DFT results

[evGW0] CsInI₂ [Amm2]: theoretical band-gap energy = 4.0 eV
[HSE06] BaPb2WO6 [P21/m]: theoretical band-gap energy = 3.7 eV
[HSE06] sodium peroxide [P6̄2m]: theoretical band-gap energy = 4.0 eV
[r2SCAN] rutile WO2 [P42/mnm]: theoretical band-gap energy = 0.0 eV
[r2SCAN] NdMnRh₃B [P6/mmm] (remark: 4f levels left out): theoretical band-gap energy = 0.0 eV
[HSEsol] Cs2GeI2Br4 [I4/mmm]: theoretical band-gap energy = 0.4 eV
[r2SCANh] CaZn₂As₂ [P3̄m1]: theoretical band-gap energy = 1.4 eV
[HSEsol] Al2BAs3 [Cmc21]: theoretical band-gap energy = 1.7 eV
[r2SCAN] Li₁₇Cr₇O₂₄ [C2]: theoretical band-gap energy = 0.3 eV
[HSEsol] SrMgZnN₂ [Pnma]: theoretical band-gap energy = 2.7 eV
[GW (G0W0 from r2SCAN)] tetragonal YOCl [P4/nmm], start: r²SCAN: theoretical band-gap energy = 7.3 eV
[HSE06] Pd₂Se₃S [P1̄]: theoretical band-gap energy = 0.6 eV
[an optimally tuned hybrid with spin-orbit coupling] Cs₃LuCl₆ [I4/m]: theoretical band-gap energy = 8.5 eV
[r2SCAN+rVV10] Tb₂Se₂S [Immm] (remark: 4f levels left out): theoretical band-gap energy = 1.4 eV
[DD-RSH-CAM with spin-orbit coupling] K₃ZnH₅ [I4/mcm]: theoretical band-gap energy = 6.5 eV
[PBE] Cs₂MoF₆ [P3̄m1]: theoretical band-gap energy = 0.1 eV